Simulation summary

compound; theory; remark; result
AlSb(110) (F4̄3m) on an In₄Te₃(010) (Pnnm) substrate; r2SCAN+rVV10 with HSE06 band edges; -; "VBO (AlSb relative to In₄Te₃) -0.451 eV; CBO (AlSb relative to In₄Te₃) 0.637 eV"
TiCoSb(110) (F4̄3m) on a CdS(110) (F4̄3m) substrate; r2SCAN+rVV10 with HSE06 band edges; -; "VBO (TiCoSb relative to CdS) 1.35 eV; CBO (TiCoSb relative to CdS) 0.645 eV"
ZrO₂(210) (Pca2₁) on an AgCoO₂(0001) (P6₃/mmc) substrate; r2SCAN+rVV10 with HSE06 band edges; -; "VBO (ZrO₂ relative to AgCoO₂) -2.93 eV; CBO (ZrO₂ relative to AgCoO₂) -0.226 eV"
NdAlO₃(0001) (R3̄c) on a TiO₂(101) (P4₂/mnm) substrate; r2SCAN+rVV10 with HSE06 band edges; 4f levels left out; "VBO (NdAlO₃ relative to TiO₂) -0.731 eV; CBO (NdAlO₃ relative to TiO₂) 1.57 eV"
WS₂(0001) (P6₃/mmc) on a CuBSe₂(101) (I4̄2d) substrate; r2SCAN+rVV10 with HSE06 band edges; -; "VBO (WS₂ relative to CuBSe₂) -0.475 eV; CBO (WS₂ relative to CuBSe₂) -1.32 eV"
P4/mmm K2PdCl4(001) on P41212 SiO2(001); r2SCAN+rVV10 with HSE06 band edges; -; "VBO (K₂PdCl₄ relative to SiO₂) 1.94 eV; CBO (K₂PdCl₄ relative to SiO₂) -2.57 eV"
BaZrO₃(110) (Pm3̄m) on a Ge(100) (Fd3̄m) substrate, coincidence cell 3; r2SCAN+rVV10 with HSE06 band edges; -; "VBO (BaZrO₃ relative to Ge) -4.01 eV; CBO (BaZrO₃ relative to Ge) -0.00216 eV"
SrZnF₄(001) (I4₁/a) on a BaSrTi₂O₆(110) (I4mm) [perovskite (100)] substrate; r2SCAN+rVV10 with HSE06 band edges; -; "VBO (SrZnF₄ relative to BaSrTi₂O₆) -1.63 eV; CBO (SrZnF₄ relative to BaSrTi₂O₆) 2.72 eV"
BP(110) (F4̄3m) on a Si₃N₄(101̄0) (P6₃/m) substrate; r2SCAN+rVV10 with HSE06 band edges; -; "VBO (BP relative to Si₃N₄) 1.31 eV; CBO (BP relative to Si₃N₄) -2.53 eV"
MgS(100) (Fm3̄m) on an Ag₅SbS₄(010) (Cmc2₁) substrate; r2SCAN+rVV10 with HSE06 band edges; -; "VBO (MgS relative to Ag₅SbS₄) -0.214 eV; CBO (MgS relative to Ag₅SbS₄) 2.14 eV"
I41/a SrMoO4(112) on Pnma Ca2Si(001); r2SCAN+rVV10 with HSE06 band edges; -; "VBO (SrMoO₄ relative to Ca₂Si) -4.93 eV; CBO (SrMoO₄ relative to Ca₂Si) -0.429 eV"
CaIn₂P₂(0001) (P6₃/mmc) on a GaAs(111)A (F4̄3m) substrate, coincidence cell 3; r2SCAN+rVV10 with HSE06 band edges; -; "VBO (CaIn₂P₂ relative to GaAs) 0.399 eV; CBO (CaIn₂P₂ relative to GaAs) 0.235 eV"